r2SCAN meta-GGA gives an O atom (bonded to 1 In and 3 Zn; 3.04 Å from the defect) at an O vacancy holding one H (charge +1; as H on metal; the missing O was bonded to 1 In, 1 Ga and 2 Zn; nearest metals Ga at 1.7 Å, In at 2.2 Å, Zn at 2.9 Å, Zn at 3.0 Å and Zn at 3.0 Å) in amorphous indium gallium zinc oxide with an atomic ratio of In:Ga:Zn = 3:1:2 (remark: not checked against measurements; a learned potential made the glass; includes a lasting rearrangement of the glass; without the cell's charged background, about 0.2 eV higher per unit of positive charge; with the core hole its sign may differ) a ΔEB(O 1s, initial state) with respect to the pristine-film O average of 0.35 eV and a defect-induced initial-state shift in the O 1s binding energy of the same atom of 0.18 eV.
r2SCAN meta-GGA gives an O atom (bonded to 2 In and 1 Zn; to 2 In and 2 Zn without the defect; 3.69 Å from the defect) at an O vacancy holding one H (charge -1; as H on metal; the missing O was bonded to 2 In and 1 Zn; nearest metals Zn at 1.4 Å, Ga at 1.5 Å, In at 2.4 Å, Zn at 2.9 Å and Zn at 3.5 Å) in a-InGaZnO4 obtained at a quenching rate of 3 K ps⁻¹ (remark: not checked against measurements; a learned potential made the glass; metals trap two of the electrons, and in HSE06 such forms are almost never as stable as charge +1; without the cell's charged background, about 0.2 eV higher per unit of positive charge; with the core hole its sign may differ) a ΔEB(O 1s, initial state) with respect to the pristine-film O average of -0.65 eV and a defect-induced initial-state shift in the O 1s binding energy of the same atom of -0.56 eV.